Computed values

Formula  System  Functional  Remark  Bond length averaged over the stretching bonds [Å]
otherwise H-covered Si(110)  band of the Si-H stretch of SiH bonded to three Si (4 modes per cell) beside the reacting site before the step BCl3(g) → BCl2* + Cl* (at two bonded surface atoms (bare Si and bare Si)), 1.3 nm² cell  PBEsol  -  1.509
amorphous InGaZnO4 slab bearing 6.9 OH per square nanometer of surface  band of the antisymmetric C-H stretch of CH3 bonded to C (4 modes per cell) at the reacting site after the step O-AlMe(OiPr)* + H2O → O-Al(OH)(OiPr)* + CH4 (earlier: AlMe2(OiPr) monomer binds at O-H and loses Me as CH4), 1.2 nm² supercell  PBEsol  one small patch, and a learned potential made the glass; the product may have lower forms  1.104